Computed values

compound  symmetry  system  method  remark  result
diamond cubic Si  Fd-3m  In on Si's site next to Se on Si's site  HSE  shallow levels aren't counted  maximum stable charge 1 e; lowest stable charge state 0 e
HfO2  Pca21  La on Hf's site next to Zr on Hf's site  HSE  the host may rearrange around La_Hf–Zr_Hf(+2); shallow levels aren't counted  maximum stable charge 2 e
3C-SiC  F-43m  O on C's site next to a vacancy of C  HSE  shallow levels aren't counted  maximum stable charge 4 e; lowest stable charge state 0 e
zinc-blende GaSb  F-43m  Ga on Sb's site next to Si on Sb's site  HSE  shallow levels aren't counted  maximum stable charge -1 e; lowest stable charge state -3 e